Calculated properties

Formula & Functional & Computed TASK band gap indirectness (E$_{dir}$ − E$_{g}$) [eV] \\
\hline
titanite-type AlCaSiO$_{4}$F & TASK & 0.00 \\